Within r²SCAN+rVV10, FeSi (iron monosilicide) (P2$_{1}$/c, #14) is found to have a theoretical band gap E$_{g}$ of 0.00 eV. As measured, FeSi (P213) has a band gap of 0.04 eV (approximate value, correlation-induced gap).
Within DFT (LDA), KGaOSe (Pmm2, #25) (remark: without LO-TO splitting) is found to have a highest-frequency Γ mode without LO–TO splitting of 441 cm^-1.